{"formula": "transformation of B(NH2)2(NHB(OH)(NH2)) into B(NH2)3 and BF(OH)(NH2) by reaction with HF under aqueous conditions", "case": "undissociated solutes at 1 mol L⁻¹ in pure water, no explicit solvent molecules", "xc": "PBE0-D3(BJ)/SMD//B3LYP-D4", "remark": "ωB97M-V favors borates' fluorination far too much, to judge by measurements; the continuum hydrates HF too weakly", "change in Gibbs energy on reaction at 25 °C [kJ/mol]": -57.5}
{"formula": "formation of H2O and SnH3(OSiH3) from H2O2 and SnH3(SiH3) in aqueous solution", "case": "undissociated solutes at 1 mol L⁻¹ in pure water, no explicit solvent molecules", "xc": "ωB97M-V/SMD//B3LYP-D4", "remark": "checked against only a few measurements", "change in Gibbs energy on reaction at 25 °C [kJ/mol]": -420.9, "electronic reaction energy [kJ/mol]": -434.2}
{"formula": "formation of H2O and Si(OSiH3)4 from H2O2 and Si(SiH3)(OSiH3)3 in aqueous solution", "case": "undissociated solutes at 1 mol L⁻¹ in pure water, no explicit solvent molecules", "xc": "r2SCAN-D4/SMD//B3LYP-D4", "remark": "checked against only a few measurements", "change in Gibbs energy on reaction at 25 °C [kJ/mol]": -536.3}
{"formula": "transformation of Sn(OH)3(OSn(OH)3) into Sn(OH)3(NH2) and Sn(OH)4 by reaction with NH3 under aqueous conditions", "case": "undissociated solutes at 1 mol L⁻¹ in pure water, no explicit solvent molecules", "xc": "ωB97M-V/C-PCM//B3LYP-D4", "remark": "checked against only a few measurements", "change in Gibbs energy on reaction at 25 °C [kJ/mol]": 13.5}
{"formula": "formation of AsH3 and GaCl2(OH)(H2O) from H2O and GaCl2(AsH2)(H2O) in aqueous solution", "case": "undissociated solutes at 1 mol L⁻¹ in pure water, no explicit solvent molecules", "xc": "LC-ωPBE-D3(BJ)/SMD//B3LYP-D4", "remark": "checked against only a few measurements", "change in Gibbs energy on reaction at 25 °C [kJ/mol]": 1.4}
{"formula": "formation of SiH3(NH2) and SiF3(NH2) from HF and SiF2(NH2)(NHSiH3) in aqueous solution", "case": "undissociated solutes at 1 mol L⁻¹ in pure water, no explicit solvent molecules", "xc": "DLPNO-CCSD(T)/CBS//B3LYP-D4 plus ωB97M-V/SMD solvation", "remark": "checked against only a few measurements; the continuum hydrates HF too weakly", "change in Gibbs energy on reaction at 25 °C [kJ/mol]": -59.2}
{"formula": "exchange reaction Ge(OH)3(OGeF2(OH)) + H3PO4 → P(O)(OH)2(OGeF2(OH)) + Ge(OH)4 in aqueous medium", "case": "undissociated solutes at 1 mol L⁻¹ in pure water, no explicit solvent molecules", "xc": "r2SCAN-D4/SMD//B3LYP-D4", "remark": "checked against only a few measurements", "change in Gibbs energy on reaction at 25 °C [kJ/mol]": 15.4}
{"formula": "the aqueous reaction H2O2 + SiH(GeH3)(SiH3)2 → H2O + SiH(SiH3)2(OGeH3)", "case": "undissociated molecules at 1 mol/L in pure water, no explicit solvent", "xc": "PBE0-D3(BJ)/SMD//B3LYP-D4", "remark": "checked against only a few measurements", "change in Gibbs energy on reaction at 25 °C [kJ/mol]": -382.7}
{"formula": "the aqueous reaction H2O + H16Si10 (SMILES [SiH2]1[SiH]2[SiH2][SiH]3[SiH2][SiH]1[SiH2][SiH]([SiH2]2)[SiH2]3) → H16OSi10 (SMILES O[Si]12[SiH2][SiH]3[SiH2][SiH]([SiH2][SiH]([SiH2]3)[SiH2]1)[SiH2]2) + H2", "case": "undissociated molecules at 1 mol/L in pure water, no explicit solvent", "xc": "DLPNO-CCSD(T)/CBS//B3LYP-D4 plus ωB97M-V/SMD solvation", "remark": "checked against only a few measurements", "change in Gibbs energy on reaction at 25 °C [kJ/mol]": -34.0}
{"formula": "the aqueous reaction NH3 + Al(OH)2(OAl(OH)2(H2O))(H2O) → Al(OH)2(NH2)(H2O) + Al(OH)3(H2O)", "case": "undissociated molecules at 1 mol/L in pure water, no explicit solvent", "xc": "PBE0-D3(BJ)/SMD//B3LYP-D4", "remark": "checked against only a few measurements", "change in Gibbs energy on reaction at 25 °C [kJ/mol]": 13.9}
{"formula": "formation of H2O and Ge(OH)2(GeH3)2 from H2O2 and GeH(OH)(GeH3)2 in aqueous solution", "case": "undissociated solutes at 1 mol L⁻¹ in pure water, no explicit solvent molecules", "xc": "r2SCAN-D4/SMD//B3LYP-D4", "remark": "checked against only a few measurements", "change in Gibbs energy on reaction at 25 °C [kJ/mol]": -372.4}
{"formula": "SiF2(SiH3)2 + H3PO4 → SiF2(SiH3)(OP(O)(OH)2) + SiH4 in water", "case": "undissociated solutes at 1 mol L⁻¹ in pure water, no explicit solvent molecules", "xc": "ωB97M-V/C-PCM//B3LYP-D4", "remark": "checked against only a few measurements", "change in Gibbs energy on reaction at 25 °C [kJ/mol]": -120.0}
{"formula": "formation of Si(OH)4 and HfF4 from HF and Si(OH)3(OHfF3) in aqueous solution", "case": "undissociated solutes at 1 mol L⁻¹ in pure water, no explicit solvent molecules", "xc": "ωB97M-V/C-PCM//B3LYP-D4", "remark": "checked against only a few measurements", "change in Gibbs energy on reaction at 25 °C [kJ/mol]": -28.5}
{"formula": "formation of CH3COOH and Si(OH)(GeH3)(SiH3)2 from CH3C(O)OOH and SiH(GeH3)(SiH3)2 in aqueous solution", "case": "undissociated solutes at 1 mol L⁻¹ in pure water, no explicit solvent molecules", "xc": "r2SCAN-D4/SMD//B3LYP-D4", "remark": "checked against only a few measurements", "change in Gibbs energy on reaction at 25 °C [kJ/mol]": -383.0}
{"formula": "the aqueous reaction SiF(NHSiH3)3 + H2SO4 → SiH3(NH2) + SiF(NHSiH3)2(OS(O)2(OH))", "case": "undissociated molecules at 1 mol/L in pure water, no explicit solvent", "xc": "r2SCAN-D4/SMD//B3LYP-D4", "remark": "checked against only a few measurements", "change in Gibbs energy on reaction at 25 °C [kJ/mol]": -35.9}
{"formula": "aqueous reaction H3PO4 + [Al(OH)3(NH2)]⁻ → NH3 + [P(O)(OH)2(OAl(OH)3)]⁻", "case": "undissociated solutes at 1 mol L⁻¹ in pure water, no explicit solvent molecules", "xc": "ωB97M-V/C-PCM//B3LYP-D4", "remark": "checked against only a few measurements", "change in Gibbs energy on reaction at 25 °C [kJ/mol]": -141.7}